Formula; System; Method; Remark; Result
V_O containing one H in amorphous In_3W_1Zn_2O_x; mean over sites, Fermi level at the conduction band minimum, against ½O2 and ½H2; HSE06; "a learned potential made the glass; not checked against measurements; single trapped electrons weren't searched, and may be lower in hybrids; at some sites another trap is over 1 eV lower"; E_f (q = -1) 3.63 eV
O_i in a-Ga-Zn-O (Ga:Zn = 1:2); at a site where it rests at charge 0 as a peroxide ion, with O bonded to Ga at 1.97 Å, Zn at 2.29 Å, and O bonded to Zn at 2.05 Å, Ga at 2.11 Å, Zn at 2.21 Å, Fermi level at the conduction band minimum, against ½O2; DD-PBE0; "a learned potential made the glass; not checked against measurements, and a related check on crystals missed; a single hole may be bound too weakly; one site in one model"; E_f (q = -1) -0.50 eV
interstitial H atom close to the interface of amorphous Al2O3 with single-layer WSe2; 0.4 Å into the monolayer WSe2 from interface 2, bonded to 1 O at charge +1, bonded to 1 Al at charge -1, Fermi level at the VBM of monolayer WSe2, against H2 molecules; HISS; "one site in one model; its depth differs with its charge; not checked against measurements"; E_f (q = -1) 2.57 eV
NH2 on Al/Cu-terminated η2-CuAl(001) (axis setting b < c < a); -; rev-vdW-DF2; this method missed its lab check; ΔE_form (ref. NH3(g) and H2(g)) -1.26 eV
O-site F in amorphous Ga-Zn mixed oxide ([Ga]:[Zn] = 2:1); mean over 5 sites with 1 Ga + 1 Zn around the defect's anion, Fermi level at the conduction band minimum, against ½F2 and ½O2; HSE06; "a learned potential made the glass; not checked against measurements"; E_f (q = -1) 0.72 eV
CHCHCH adsorbed on Ni-terminated δ-Ni2Si(100) (axes b < a < c) precovered with 15.3 Si per nm²; 1.05 nm² cell; rev-vdW-DF2; this method missed its lab check on clean surfaces; "ΔE_form (ref. CH4(g) and H2(g)) 2.98 eV; change in adsorbate binding energy from the clean surface (positive = weakened, negative = strengthened) -0.19 eV"
OH adsorbed on Rh(211) precovered with 1.7 acac per nm²; 1.78 nm² cell, acac: acetylacetonate; optB88-vdW//rev-vdW-DF2; the same calculation in rev-vdW-DF2 missed its lab check on clean surfaces; ΔE_form (ref. H2O(g) and H2(g)) -0.60 eV
interstitial Zn near the interface of amorphous SiO2 on amorphous InGaZnO4 (model 2); 0.7 Å into the amorphous SiO2 from interface 1, bonded to 4 O at charge +2, bonded to 4 O at charge 0, Fermi level at the VBM of amorphous InGaZnO4, against hcp Zn; HSE06; "one site in one model; a hybrid's energy for a metal is a doubtful reference; not checked against measurements"; E_f (q = +1) -2.14 eV
Al(CH3)3Cl surface species on a Ni2Al3(10-11) slab with aluminum termination; -; RPBE//rev-vdW-DF2; "the same calculation in rev-vdW-DF2 missed its lab check; some starts fell apart, so it may be short-lived"; ΔE_form (ref. Al(s), CH4(g), HCl(g), H2(g)) 0.15 eV
SiClCH3 adsorbate on a Mo/Si-terminated (110) slab of tetragonal MoSi2; -; RPBE//rev-vdW-DF2; the same calculation in rev-vdW-DF2 missed its lab check; formation energy (gas-phase reference states: CH4, SiH4, HCl, H2) -0.78 eV
Al(acac)Cl adsorbed on Al-terminated NiAl(100); acac: acetylacetonate; r2SCAN+rVV10//rev-vdW-DF2; the same calculation in rev-vdW-DF2 missed its lab check; formation energy relative to Al(s), CH4(g), H2O(g), HCl(g) and H2(g) -0.34 eV
SiHI2 adsorbate on RuSi(110) in the CsCl structure, terminated by both Ru and Si, carrying 10.3 preadsorbed Si per nm²; 0.97 nm² cell; rev-vdW-DF2; this method missed its lab check on clean surfaces; "formation energy relative to HI(g), SiH4(g) and H2(g) -2.52 eV; change in adsorbate binding energy from the clean surface (positive = weakened, negative = strengthened) 0.98 eV"
interstitial O near the a-HfO2/a-Al2O3 interface; 1.8 Å into the amorphous HfO2 from interface 1, bonded to 2 Al + 1 O at charge +2, bonded to 4 Al at charge -2, Fermi level at the VBM of amorphous HfO2, against O2 molecules; HISS; "one site in one model; the defect moves or rebonds away from this site; its depth differs with its charge; not checked against measurements"; E_f (q = +2) -1.40 eV
oxygen adatom on iodine-precovered molybdenum (110) (6.2 × 10¹⁴ I atoms/cm²); 1.12 nm² cell; r2SCAN+rVV10//rev-vdW-DF2; the same calculation in rev-vdW-DF2 missed its lab check on clean surfaces; "ΔE_form (ref. H2O(g) and H2(g)) -1.46 eV; change in adsorbate binding energy from the clean surface (positive = weakened, negative = strengthened) 0.45 eV"
near-interfacial oxygen vacancy in the GeO2/Ge(110) system; 5.2 Å into the amorphous GeO2 from interface 1, at a site bonded to 2 Ge, Fermi level at the VBM of Ge, against O2 molecules; r2SCAN; "one site in one model; not checked against measurements"; "E_f (q = +2) 5.69 eV; E_f (q = +1) 5.12 eV; E_f (q = 0) 3.28 eV"
substitutional Ga on the As site near the interface of Al2O3 on cation-terminated In0.5Ga0.5As(001); 2.6 Å into the In0.5Ga0.5As from interface 1, the upper cation-terminated (001) face of In0.5Ga0.5As against Al2O3, at a site bonded to 2 Ga + 2 In, Fermi level at the VBM of In0.5Ga0.5As, against α-Ga and grey As; HSE06; "one site in one model; includes a wider rearrangement of the stack; not converged with the cell's size; a hybrid's energy for a metal is a doubtful reference; not checked against measurements"; E_f (q = 0) 1.20 eV
CH3C(CH2)NCHCH adsorbed on the (010) surface of NiSi with mixed Ni/Si termination (lattice parameters b < a < c); -; r2SCAN+rVV10//rev-vdW-DF2; the same calculation in rev-vdW-DF2 missed its lab check; formation energy relative to CH4(g), NH3(g) and H2(g) 4.14 eV
interstitial H near the interface of HfO2 on Si(001); 0.8 Å into the amorphous HfO2 from interface 2, the lower (001) face of Si against HfO2, bonded to 1 O at charge +1, bonded to 2 Hf at charge -1, Fermi level at the VBM of Si, against H2 molecules; r2SCAN; "one site in one model; not checked against measurements"; E_f (q = +1) -0.34 eV
H interstitial at SiO2/polar Al0.25Ga0.75N interfaces; 2.4 Å into the amorphous SiO2 from interface 1, the metal face, (0001), of Al0.25Ga0.75N against SiO2, bonded to 1 O at charge +1, bonded to 1 Al + 1 Si at charge -1, Fermi level at the VBM of Al0.25Ga0.75N, against H2 molecules; r2SCAN; "one site in one model; the H stays a proton, with its electrons on the stack's own atoms; not checked against measurements"; E_f (q = 0) 1.26 eV
fluorine interstitial in a-InGaZnO4; at a site where it rests at charge -1 as a fluoride ion, with F bonded to Ga at 1.94 Å, Zn at 2.00 Å, Fermi level at the conduction band minimum, against ½F2; r2SCAN; "a learned potential made the glass; not checked against measurements; one site in one model; includes a lasting rearrangement of the glass"; E_f (q = -1) -3.20 eV
Al(CH3)Cp adsorbed on Al/Cu-terminated θ-CuAl2(101); -; optB88-vdW//rev-vdW-DF2; the same calculation in rev-vdW-DF2 missed its lab check; formation energy E_f with respect to solid aluminum and gaseous CH4 and H2 5.30 eV
Zn replacing Hf near the interface of an amorphous HfO2 layer on amorphous InGa3Zn2O8; 1.7 Å into the amorphous HfO2 from interface 1, at a site bonded to 6 O, Fermi level at the VBM of amorphous InGa3Zn2O8, against hcp Zn and hcp Hf; HISS; "one site in one model; not converged with the cell's size; a hybrid's energy for a metal is a doubtful reference; not checked against measurements"; "E_f (q = -1) 12.04 eV; E_f (q = -2) 14.19 eV"
Ga replacing Al near the interface of an amorphous Al2O3 layer on amorphous InGaZnO4; 1.3 Å into the amorphous Al2O3 from interface 2, at a site bonded to 4 O, Fermi level at the VBM of amorphous InGaZnO4, against α-Ga and fcc Al; r2SCAN; "one site in one model; not checked against measurements"; E_f (q = 0) 3.00 eV
oxygen vacancy (V_O) close to the interface between amorphous ZrO2 and amorphous Al2O3; 5.2 Å into the amorphous Al2O3 from interface 1, at a site bonded to 3 Al, Fermi level at the VBM of amorphous ZrO2, against O2 molecules; HSE06; "one site in one model; a nearby site is lower; a lower state of another sort isn't counted; a lower structure may be missing; not checked against measurements"; E_f (q = +2) 1.47 eV